Simulation summary

η-AuSn4 in Ccce by r2SCAN meta-GGA (remark: doubtful: it includes the strain energy of another functional's geometry) → energy of formation 0.03 eV per atom [experiment: AuSn4 (phase not stated): formation enthalpy = -0.0802 eV/atom (298.15 K)]
rhombohedral GeBiSbTe4 in R3m by DFT-LDA → energy of formation -0.13 eV per atom
rhombohedral TiNbRu4Al2 in R-3m by DFT (PBE) (remark: doubtful: it includes the strain energy of another functional's geometry) → energy of formation -0.68 eV per atom
monoclinic Ca12N4As3P in Pm by DFT (PBE) → energy of formation -1.08 eV per atom
monoclinic LaLuTa2O8 in P2 by BLYP → energy of formation -3.52 eV per atom
orthorhombic CoNiP2 in Pmma by DFT (PBEsol) → energy of formation -0.54 eV per atom
Zn3Si2GeS9, sheet by DFT-LDA → energy of formation -0.58 eV per atom
hexagonal Mg2Zr3O8 in P6_3mc by DFT (PBE) → energy of formation -3.13 eV per atom